Computed values

compound & space group & system & functional & remark & surface energy [J/m2] & lab value \\
\hline
HfZrO4 & I41/a & (110) surface, 7.1 Å film & RPBE & doubtful: it includes the strain energy of another functional's geometry & 0.79 & - \\
RbSn$_{3}$ & P6$_{3}$/mmc, hexagonal & (0001) face, film thickness 10.7 Å & PET-MAD-S 1.6 (machine-learned potential) & - & 0.23 & - \\
β-germanium(IV) nitride & P6$_{3}$/m, hexagonal & (0001) face, film thickness 6.2 Å & PBE+D3 & - & 2.04 & - \\
rutile GeO2 & P42/mnm & (100) surface, 17.7 Å film & PET-MAD-S 1.6+D3(BJ) (machine-learned potential) & - & 1.38 & - \\
Fe$_{3}$Ni$_{2}$ & R$\bar{3}$m, rhombohedral & (0001) face, film thickness 12.1 Å & r²SCAN & doubtful: it includes the strain energy of another functional's geometry & 2.35 & - \\
CHfMoN & P3m1, trigonal & (11$\bar{2}$0) face, film thickness 8.9 Å & LDA & doubtful: it includes the strain energy of another functional's geometry & 3.24 & - \\
rock-salt sodium hydride & - & (110) face, film thickness 5.1 Å & revPBE & - & 0.41 & - \\
AlInPSb & R3m, rhombohedral & (11$\bar{2}$0) face, film thickness 6.4 Å & r²SCAN & - & 0.69 & - \\
Ga5P2As2Sb & Cm & (010) surface, 4.0 Å film & PET-MAD-S 1.6 (machine-learned potential) & - & 0.56 & - \\
CGeSi$_{2}$ & P3m1, trigonal & (11$\bar{2}$0) face, film thickness 6.8 Å & MS2 & doubtful: it includes the strain energy of another functional's geometry & 0.44 & - \\
bcc tungsten & - & (111) face, film thickness 10.9 Å & GGA-PBE & - & 3.49 & W (Im-3m): mean surface energy = 2.9 J/m² (crystal-vapour) \\
Mo$_{2}$Ti & Fmmm, orthorhombic & (010) face, film thickness 11.4 Å & r²SCAN & doubtful: it includes the strain energy of another functional's geometry & 2.59 & - \\
C$_{2}$NbSi & R3m, rhombohedral & (11$\bar{2}$0) face, film thickness 6.4 Å & GGA-PBE & doubtful: it includes the strain energy of another functional's geometry & 1.71 & - \\
BeTa$_{2}$ & I4/mcm, tetragonal & (101) face, film thickness 5.6 Å & MACE-MPA-0 (machine-learned potential) & - & 2.45 & - \\
AlBiV & P3$_{1}$12, trigonal & (0001) face, film thickness 4.8 Å & GGA-PBE & - & 0.47 & - \\
CuRh$_{2}$ & I4/mcm, tetragonal & (101) face, film thickness 5.5 Å & GGA-PBE & - & 1.63 & - \\
MoTi & P2$_{1}$/m, monoclinic & (001) face, film thickness 20.2 Å & PET-MAD-S 1.6 (machine-learned potential) & - & 2.65 & - \\
GeO$_{4}$Si & Cmmm, orthorhombic & (010) face, film thickness 12.2 Å & r2SCAN+D3(BJ) & - & 1.49 & - \\
L11 CuNi & - & (10$\bar{1}$0) face, film thickness 4.9 Å & LDA & - & 2.55 & - \\
Al$_{12}$Ta & Im$\bar{3}$, cubic & (001) face, film thickness 7.7 Å & GGA-PBEsol & doubtful: it includes the strain energy of another functional's geometry & 1.18 & - \\
ScInAl2N4 & Imma & (110) surface, 6.5 Å film & GGA-PBEsol & - & 1.09 & - \\
ZnP$_{2}$O$_{6}$ (zinc metaphosphate) & C2/c, monoclinic & (001) face, film thickness 9.5 Å & RPBE & - & 0.88 & - \\
zinc-blende gallium(III) arsenide & - & (110) face, film thickness 8.1 Å & GGA-PBEsol & doubtful: it includes the strain energy of another functional's geometry & 0.71 & surface energy = 0.86 J/m² (zinc-blende, (110) face) \\
BGeLiO$_{4}$ & I$\bar{4}$, tetragonal & (100) face, film thickness 4.5 Å & r²SCAN & - & 1.54 & - \\